According to r2SCAN meta-GGA, Sr2ScNbO6 (C2/m) has an electron density of states mass of 1.5 m_e, an effective density of conduction states at 300 K of 4.5e+19 per cm³, a distance to the next conduction band of 0.04 eV, a hole mass of 2.3 m_e, a hole density of states mass of 5.3 m_e and an effective density of valence states at 300 K of 3e+20 per cm³.

According to r2SCAN meta-GGA, YZrGa3 (Cmcm) has a mean Bader basin volume (Y) of 16.3 Å³, a mean Bader basin volume (Zr) of 17.3 Å³ and a mean Bader basin volume (Ga) of 22.3 Å³.

At the r²SCAN+rVV10 level, GeNbTe6 (C2/m) shows a resistivity times mean free path along worst axis of 122 ×10⁻¹⁶ Ω m².

At the r2SCAN meta-GGA level, HfV2Pd9 (I4/mmm) shows a states at the Fermi level of 0.35 per eV per atom.

At the r2SCAN meta-GGA level, Ca2Pd3Ga4Si (P-4m2) shows a field gradient Vzz (Ca) of 1.65 ×10²¹ V/m², a field gradient's asymmetry (Ca) of 0.30, a quadrupole coupling size (Ca) of 1.63 MHz, a highest NQR line (Ca) of 0.347 MHz, a field gradient Vzz (Si) of -2.56 ×10²¹ V/m² and a field gradient's asymmetry (Si) of 0.00.

According to r²SCAN+rVV10, CsAuBr6 (P-1) has a nearest neighbours (Br–Br) of 2.43 Å, a nearest neighbours (Au–Br) of 2.45 Å and a nearest neighbours (Cs–Br) of 3.66 Å.

At the r²SCAN+U level, CsFe2P5O16 (Pc) shows a formation energy of -2.36 eV/atom.

At the r2SCAN meta-GGA level, Ti6MnAl2 (P-62m) shows a formation energy of -0.21 eV/atom.